Calculated properties

Q: What does HISS give for a Si dangling bond (backed by two Si and one O) with added Br near the interface of SiO2 on Si0.75Ge0.25(001) strained to Si (0.8 Å deep in Si0.75Ge0.25, measured from interface 2) (remark: one site in one model; the site was built around H, so may be tight; a lower structure may be missing; not checked against measurements)?
A: The reaction energy ΔE of passivation by atom exchange with Br2 molecules, for a Fermi level in the middle of the Si0.75Ge0.25 band gap (ΔE < 0 if exothermic) is -0.41 eV and the defect passivation reaction energy from HBr evolving 1/2 H2, exothermic negative, EF at midgap of Si0.75Ge0.25 is 0.16 eV.